Simulation summary

Formula & Space group & Case & Functional & Result \\
\hline
TiMoN$_2$ & P$\bar{6}$m2 & -3% biaxial strain in the (10-10) plane & optB88-vdW & density of states within about 0.2 eV of the Fermi level 0.382 states/eV per atom; mean Fermi velocity 2.347 10⁵ m/s \\
Ga$_4$As$_3$Bi & Pmm2 & +1.5% biaxial strain in the (001) plane & LAK & density of states within about 0.2 eV of the Fermi level 0.005 states/eV per atom \\
Ag$_2$CuAl$_2$ & I4/mmm & - & DFT (r2SCAN) & density of states within about 0.2 eV of the Fermi level 0.182 states/eV per atom \\
TaWTi$_2$Si$_4$ & Pmm2 & - & DFT (PBE) & density of states within about 0.2 eV of the Fermi level 0.446 states/eV per atom \\